Simulation summary

We ran rev-vdW-DF2 on the band of the rock of CH2 bonded to two C (mixed with the rock of CH3 bonded to C; one mode per cell) at the reacting site after the step O-H* + Ru(EtCp)2 → O-Ru(EtCp)* + EtCpH on hydroxylated α-Al2O3(0001), with 15.3 bridging OH per nm² (1.4 nm² cell) (remark: not checked against measurements; the product may have lower forms) and found that its IR band intensity per simulation cell (electric field along the surface normal) is 3.1 km/mol.
When the Zr–Zr complex (Zr_Hf–Zr_Hf) in polar orthorhombic HfO2 [Pca21, orthorhombic] (charge -1, spin 1/2, about C1 symmetry, nucleus: Hf with 7 O at 2.04 to 2.27 Å, 3.52 Å from the atom with the most spin) is calculated with r²SCAN on HSE06 geometries (remark: the electron may be partly the host's own), the site spin magnetisation (Voronoi-cell integration) is 0.002 electrons.
We ran HSE06 on r²SCAN geometries on an O atom (bonded to 2 In and 1 Ga; 2.88 Å from the defect) at an O vacancy holding one H (charge +1; as H on metal; the missing O was bonded to 3 In and 1 Zn; nearest metals In at 2.2 Å, In at 2.3 Å, Zn at 2.5 Å, In at 2.6 Å and Ga at 3.3 Å) in amorphous In-Ga-Zn oxide (In:Ga:Zn = 4:1:1) (remark: such values missed their lab check; a learned potential made the glass) and found that its C_Q (e²qQ/h) of ¹⁷O is 3.61 MHz.
When the N–vacancy complex (N_As–V_As) in ZB GaAs (charge +3, Cs symmetry, local vibrational mode: the 2nd highest of 3) is calculated with r²SCAN, the mode kinetic energy fraction on the defect N is 0.94 and the angular deviation from ⟨110⟩ of the motion of the nitrogen atom in the defect is 0 deg.
When an O atom (bonded to 4 In; 3.07 Å from the defect) at an O vacancy (charge +2; the missing O was bonded to 4 In; nearest metals In at 2.2 Å, In at 2.2 Å, In at 2.4 Å, In at 2.4 Å and In at 3.0 Å) in amorphous In-Zn oxide (In:Zn = 5:1) is calculated with LAK on r²SCAN geometries (remark: such values missed their lab check; a learned potential made the glass), the C_Q (e²qQ/h) of ¹⁷O is 3.55 MHz.
We ran rev-vdW-DF2 on SiH2I adsorbed on Si-terminated NbSi2(10-12) precovered with 5.2 I per nm² (1.53 nm² cell) (remark: this method missed its lab check on clean surfaces; the surface itself rearranges; an adsorbed state may be short-lived) and found that its energy of formation from SiH4(g), HI(g) and H2(g) is -1.40 eV.
When interstitial molecular H2 in amorphous indium gallium oxide (In:Ga = 1:2) (void-adjacent site average) is calculated with r²SCAN (remark: a learned potential made the glass; not checked against measurements), the minimum E_a for one intersite jump of H2 (q = 0) is 0.93 eV.
We ran harmonic transition-state theory on rev-vdW-DF2 on N2H4* → NH2NH* + H* on Mo(110) precovered with 1.8 CH2CHCHCH2/nm² (in-plane cell area 1.12 nm²) (remark: this method missed its lab check on clean surfaces' barriers; the layer has a lower arrangement that the search missed) and found that its 200 °C forward rate constant, log10(k/s⁻¹) is 9.9, its 300 °C forward rate constant, log10(k/s⁻¹) is 10.5, its 400 °C forward rate constant, log10(k/s⁻¹) is 10.9 and its log10 of the reverse rate coefficient in s⁻¹ per surface site at 300 °C, for unit coverages of the reacting species is -2.1.
When bulk diffusion of In in Ir is calculated with RPBE (remark: the same calculation in r2SCAN missed its lab check), the excess energy of In on a substitutional site over the most favorable In configuration there is 0.00 eV and the energy of the In–vacancy complex on Ir sites above the most stable In configuration there is 1.21 eV.
When an unsupported Ø 0.94 nm nanowire with [100] axial orientation, made of Os1 Si1 [Pm-3m, cubic] (16 atoms per unit cell, composition Os8Si8, T = 300 K, transport along the wire axis) is calculated with RPBE on rescaled r²SCAN geometries (remark: not checked against measurements; functionals differ widely on its moments; its moments gain little, and may vanish with more k-points), the ballistic conductance is 8.95 G₀, the ballistic conductance per unit cross-sectional area is 0.982 ×10¹⁵ S/m², the ballistic conductance per area normalized to the bulk value is 2.15 and the σ/σ_bulk (same constant τ) is 0.798.
When the reaction Ru(Me-amd)2(CO)2* → Ru(Me-amd)(CO)2* + Me-amd* on Al-terminated RuAl(100) precovered with 2.5 CH3 per nm² (1.61 nm² cell, Me-amd: N,N'-dimethylacetamidinate) is calculated with RPBE//rev-vdW-DF2 (remark: the barrier may be far too high, as the path may not begin at the reactant's lowest pose; DFT didn't follow the whole path), the intrinsic activation energy of the surface step, from the adsorbed reactant is 0.62 eV.
When S2 W1 [P63/mmc, hexagonal] (2H polytype, pure shear stress on the (10-10) plane in the [-12-10] direction) is calculated with r²SCAN+rVV10 (remark: past the first instability in r2SCAN+rVV10), the bond distance r_W–S (bond with the largest elongation, shear strain 14%) is 2.463 angstrom, the bond distance r_W–S (bond with the largest elongation, shear strain 17.5%) is 2.476 angstrom, the bond distance r_W–S (bond with the largest elongation, shear strain 21%) is 2.487 angstrom, the bond distance r_W–S (bond with the largest elongation, shear strain 24.5%) is 2.496 angstrom and the bond distance r_W–S (bond with the largest elongation, shear strain 28%) is 2.503 angstrom.
When an interstitial Mg atom in luzonite Ga3AlAs4 [P-43m, cubic] (ordered phase of the alloy, optimal growth conditions for incorporation, Mg chemical potential -0.72 eV relative to its elemental reference) is calculated with r²SCAN with HSE06 band edges (remark: a lower state may be missing; not checked against measurements), the formation energy (charge +2, Fermi level at VBM) is 0.33 eV and the ΔH_f (E_F = E_VBM + E_g/2) is 2.00 eV.
We ran HSE on Cd substituting for Ga in Al3 Ga1 P4 [P-43m, cubic] (alloy with an ordered atomic arrangement) (remark: this charge state isn't settled) and found that its shortest Cd–P bond length, q = +1 is 2.49 angstrom, its displacement of Cd from the lattice site in charge state +1 is 0.07 angstrom, its shortest Cd–P bond length, q = 0 is 2.49 angstrom, its displacement of Cd from the lattice site in charge state 0 is 0.06 angstrom, its shortest Cd–P bond length, q = -1 is 2.51 angstrom and its displacement of Cd from the lattice site in charge state -1 is 0.01 angstrom.
When the reaction H2* + I* → HI* + H* on Al-terminated θ-CuAl2(001) precovered with 6.8 I per nm² (1.46 nm² cell) is calculated with harmonic transition-state theory on rev-vdW-DF2 (remark: this method missed its lab check on clean surfaces' barriers; the surface itself rearranges; the path may rise further; only an estimate, as no saddle converged), the log10 of the forward rate constant in s⁻¹ at 200 °C, per site at unit coverages is 3.6, the log10 of the forward rate constant in s⁻¹ at 300 °C, per site at unit coverages is 4.7, the log10 of the forward rate constant in s⁻¹ at 400 °C, per site at unit coverages is 5.5 and the log10 of the reverse rate coefficient in s⁻¹ per surface site at 300 °C, for unit coverages of the reacting species is 7.0.
When Cl at a vacancy trap site in Ag [Fm-3m, cubic] (chlorine with 12 Ag in its first coordination shell) is calculated with RPBE on rescaled r²SCAN geometries (remark: not checked against measurements), the interstitial Cl–vacancy binding energy without zero-point correction (positive = attractive) is 2.35 eV and the Cl–vacancy binding energy (relative to interstitial Cl, positive for attraction, with r2SCAN ZPE correction) is 2.37 eV.